Task: estimate the optB86b-vdW result for a nickel atom occupying a silicon lattice site in silicon monotelluride (space group R-3m, No. 166) (1 in every 14 substituted).
Answer: density of states within about 0.4 eV of the Fermi level 0.303 states/eV per atom

Task: estimate the r2SCAN result for a neutral V-on-Co antisite (4-fold site) in Co4NiVS8 (space group R3m) (28-atom cell).
Answer: density of states within about 0.4 eV of the Fermi level 0.310 states/eV per atom, spin polarisation near the Fermi level 37.16 %, net spin moment of the cell 5.837 μB and largest spin moment on one atom 2.080 μB

Task: estimate the LDA result for a manganese atom occupying a nickel lattice site (next to 4 Al and 8 Ni) in Ni<sub>5</sub>Al<sub>3</sub> (space group Cmmm, No. 65) (1 in every 20 substituted).
Answer: density of states within about 0.4 eV of the Fermi level 0.523 states/eV per atom, spin polarisation near the Fermi level -8.57 %, net spin moment of the cell 3.231 μB and largest spin moment on one atom 2.989 μB

Q: What does r2SCAN give for a neutral sulfur vacancy (next to 1 Fe and 3 Ni) in FeCoNi<sub>4</sub>S<sub>8</sub> (space group I-4m2, No. 119) (28-site supercell) (remark: doubtful)?
A: The density of states within about 0.4 eV of the Fermi level is 0.444 states/eV per atom, the spin polarisation near the Fermi level is -45.51 %, the net spin moment of the cell is 5.362 μB and the largest spin moment on one atom is 3.147 μB.

Q: What does PBEsol give for a bromine atom occupying a selenium lattice site (site 2 of 2) in Ag<sub>2</sub>HgSiSe<sub>3</sub>Te (space group Cm, No. 8) (1 in every 12 substituted)?
A: The density of states within about 0.4 eV of the Fermi level is 0.118 states/eV per atom.

Task: estimate the mBEEF result for ZrNbSb (space group Pnma, No. 62).
Answer: density of states within about 0.4 eV of the Fermi level 0.468 states/eV per atom

Q: What does PBEsol give for a neutral Mn-on-Pd antisite (site 3 of 3) in MnPd5 (space group Amm2) (36-atom cell)?
A: The density of states within about 0.4 eV of the Fermi level is 1.144 states/eV per atom, the spin polarisation near the Fermi level is 2.47 %, the net spin moment of the cell is 4.86 μB and the largest spin moment on one atom is 3.929 μB.

Q: What does HSE06+D3(BJ) give for P substituting for S (site 3 of 6) in TiSn3S6Te2 (space group P3m1) (1 in 24)?
A: The density of states within about 0.4 eV of the Fermi level is 0.117 states/eV per atom.

Q: What does HSEsol give for Rh<sub>2</sub>CoRu<sub>5</sub>Ni<sub>4</sub> (space group Cm, No. 8)?
A: The density of states within about 0.4 eV of the Fermi level is 0.520 states/eV per atom, the spin polarisation near the Fermi level is 4.86 % and the largest spin moment on one atom is 2.195 μB.

Q: What does HSE06 give for a neutral copper vacancy (site 3 of 3) in YZr<sub>2</sub>Cu<sub>9</sub> (space group R-3m, No. 166) (36-site supercell) (remark: doubtful: the average over energy may be far from the value at the Fermi level itself, and can even change the other way)?
A: The density of states within about 0.4 eV of the Fermi level is 0.510 states/eV per atom.

Task: estimate the r2SCAN result for P substituting for N in LaNiN (space group P42/mmc) (1 in 8).
Answer: density of states within about 0.4 eV of the Fermi level 0.478 states/eV per atom

Q: What does PBEsol give for an indium atom occupying a tin lattice site in Ca<sub>4</sub>SnP (space group P4/mmm, No. 123) (1 in every 4 substituted)?
A: The density of states within about 0.4 eV of the Fermi level is 0.412 states/eV per atom.